Q: What does DFT (PBE) give for a (11-20)-oriented rhombohedral CuAl₇ surface [R-3m] (7.1 Å film)?
A: The electronic density of states near the Fermi level (within about 0.2 eV) is 0.406 states/eV per atom.

Task: estimate the DFT (PBEsol) result for a (010)-oriented orthorhombic CuSe₂ surface [Pnnm] (15.3 Å film).
Answer: electronic density of states near the Fermi level (within about 0.2 eV) 0.520 states/eV per atom

Task: estimate the DFT (PBEsol) result for a (100)-oriented orthorhombic VSnO₄ surface [Cmmm] (9.7 Å film) (remark: doubtful).
Answer: electronic density of states near the Fermi level (within about 0.2 eV) 0.203 states/eV per atom and spin polarization near the Fermi level 99.97 %

Task: estimate the DFT (PBE) result for a (110)-oriented tetragonal ordered W₀.₅Mo₀.₅GeSi surface [P4mm] (9.3 Å film) (remark: doubtful).
Answer: electronic density of states near the Fermi level (within about 0.2 eV) 0.561 states/eV per atom